DFT results

At the RPBE//rev-vdW-DF2 level, the reaction H$_2$O* + Cl* → HCl* + OH* on the Mo(321) surface (remark: not checked against measurements) shows a reaction energy with each species adsorbed separately of 1.12 eV.
At the HSE06-D3(BJ)//r²SCAN+rVV10 level, the reaction Ge2H5* → GeH* + GeH4(g) (elimination from an adsorbed fragment; the group's GeH3 leaves with one of its own H atoms) at the two atoms of one dimer (Si-Ge2H5 and Si-H) on otherwise hydrogen-covered silicon (001)-(2×1) surface (2.36 nm² surface cell) (remark: not checked against measurements) shows a reaction energy ΔE$_r$ to the isolated products of 1.72 eV, a reaction energy, final state = products on the surface before desorption of 1.38 eV and an energy of desorption of the gaseous product of 0.35 eV.
According to rev-vdW-DF2//r²SCAN+rVV10, the reaction [C4H9O3P]H* + MoOCl4 → [C4H9O3P]MoOCl3* + HCl at a full inhibitor layer of butylphosphonic acid (bound by BuPO3H2 + OH* → PC4H10O3* + H2O; 3.4 per nm²) on a-SiO$_2$ slab with 4.1 surface OH per nm² (1.45 nm² supercell) (remark: not checked against measurements; a chelated product may be lower; one patch of a glass that a learned potential made; the slab has a lower form) has a reaction energy from the separated reactants to the separated products of 0.04 eV.
According to r²SCAN+rVV10, the etch step O3(g) → O (on 3 Ru) + O2 (on 3 Ru) (O3 breaking its O-O bond) on clean Ru(0001) surface (1.01 nm² surface cell) (remark: not checked against measurements) has an E(product) − E(separated reactants) of -7.19 eV.
According to r²SCAN+rVV10//rev-vdW-DF2, the reaction CHCHCHCHCO* + O* → CCHCHCHCO* + OH* on the Rh(111) surface (remark: not checked against measurements; the slab's lower magnetic state isn't used) has a reaction energy with each species adsorbed separately of 0.19 eV.
According to rev-vdW-DF2, splitting of chemisorbed SiHF$_2$ into adsorbed SiF$_2$ and a hydrogen adatom on Si-terminated TaSi$_2$(10$\bar{1}$2) (remark: not checked against measurements) has a reaction energy with each species adsorbed separately of -0.05 eV.
At the optB88-vdW//rev-vdW-DF2 level, CCH$_2$CH$_2$CCCH$_2$CHC* → CCH$_2$CH$_2$CCCHCHC* + H* on Ir(111) (remark: not checked against measurements) shows a reaction energy with each species adsorbed separately of 0.02 eV.
At the r²SCAN+rVV10//rev-vdW-DF2 level, CH$_2$* → CH* + H* on Pt(111) (remark: not checked against measurements) shows a reaction energy with each species adsorbed separately of -0.77 eV.